Q: What does r2SCAN+rVV10 give for the (100) surface of RbBaTaS4 (space group Pnma) (ending in Rb over 2 S, S, Ta and BaS)?
A: The change in distance of the outermost Rb atoms from the slab midplane on relaxation is 0.07 Å.

Task: estimate the r2SCAN with HSE06 band edges result for an O vacancy in YZnAsO (space group P4/nmm) (at the allowed chemical potentials that minimize its formation energy) (remark: further charges may be stable).
Answer: formation energy at the VBM for charge state +2 0.69 eV, formation energy at the VBM for charge state +1 1.02 eV and formation energy at the VBM for charge state 0 2.12 eV

Task: estimate the r²SCAN result for half-Heusler TiIrSb (110) (top layer TiIrSb, then TiIrSb).
Answer: surface formation energy 1.76 J m⁻²

Task: estimate the DD-RSH-CAM result for Mg replacing As in arsenic triselenide (space group C2/m) (Wyckoff position 4i (0.3, 0, 0.86)).
Answer: (0/-) acceptor level above the valence band 0.00 eV and (0/-) acceptor level below the conduction band 0.91 eV

Task: estimate the HSE06 result for Ca5Se4S (001) (space group Immm) (top layer a half-occupied layer of CaSe, then CaSe, CaSe and CaSe, from the bulk band edges).
Answer: ionization potential (IP) 5.30 eV

Q: What does r2SCAN+rVV10 give for the random-alloy phase of HgS0.238Te0.762 (space group P3221)?
A: The average volume per atom is 29.4 Å3/atom.

Task: estimate the r2SCAN+rVV10 with HSE06 band edges result for interstitial Se in CdZnSe2 (space group Cm) (in the growth that favours it most).
Answer: E_form (E_F at midgap) 1.83 eV

Task: estimate the r2SCAN with HSE06 band edges result for Si on As's site in zircon-type YAsO4 (space group I41/amd) (remark: further charges may be stable).
Answer: emission bandwidth at 300 K for electron capture by a center of charge 0 0.73 eV

Q: What does HSE06 give for Rb3TiF7 (110) (space group P4/mbm) (top layer a half-occupied layer of Rb2F2, then Rb, from the bulk band edges)?
A: The ionization potential (IP) is 7.18 eV.

Task: estimate the HSE06 result for a random alloy of MoS0.743Se1.257 (space group R3m).
Answer: calculated band gap 1.45 eV

Task: estimate the r²SCAN result for Sr2CoO4 (space group I4/mmm).
Answer: total magnetic moment per atom 0.29 μ_B/atom

Task: estimate the r2SCAN with HSE06 band edges result for the Rb self-interstitial in CsRb2CdH5 (space group I4/mcm).
Answer: (+/0) donor level above the valence band 3.59 eV and (+/0) donor level below the conduction band 0.20 eV